crystal; method; result
Σ11 CSL boundary in Mo with a (332) boundary plane; r²SCAN; "boundary energy 1.938 J/m²; excess volume 0.236 Å"
second structural variant of the Σ9(114) Cu boundary; r²SCAN; "boundary energy 0.773 J/m²; excess volume 0.273 Å; specific resistance 0.102 fΩ m²"